CaFe4B4 in P42/n by r²SCAN -> net moment 0.00 μB/atom
monoclinic CuCdGaS3 (copper cadmium gallium sulfide) in Cc, monoclinic by HSE06+D3 -> bulk modulus in HSE06 78 GPa, shear modulus in HSE06 28 GPa, Young's modulus in HSE06 74 GPa, mean sound speed 2.717 km/s, shear modulus of the softest plane and direction 15.6 GPa
trigonal SnTl2Sb2S6 in P-3, trigonal by r2SCAN+rVV10 -> theoretical band gap 1.27 eV
orthorhombic intermetallic SrRhCd in Pnma, orthorhombic by r²SCAN -> density 7.14 g/cm³, energy above competing phases 38 meV/atom, cohesive energy 3.08 eV/atom, states at Fermi level 0.46 per eV per atom